First-principles data

Q: What does vdW-DF-C09 give for the (101) face of BaMn₂P₂ [I4/mmm] (7.2 Å film)?
A: The calculated bandgap is 0.0 eV.

Q: What does GGA-PBE give for the (112̄0) face of WMoN₂ [P6₃/mmc] (7.2 Å film)?
A: The calculated bandgap is 0.0 eV.

Task: estimate the BLYP result for the (100) surface of YTiSi [P4/nmm] (8.1 Å film).
Answer: calculated bandgap 0.0 eV

Task: estimate the HSE03 result for the (010) surface of Al5P2As3 [Cm] (7.9 Å film).
Answer: calculated bandgap 1.7 eV